tetragonal Cd₄Mg₂YLa (P4/mmm, No. 123) | r²SCAN | elastic Debye temperature 239.3 K
monoclinic Mo₈Ti (C2/m, No. 12) | r²SCAN+SOC | density of states within about 0.2 eV of the Fermi level 0.524 states/eV per atom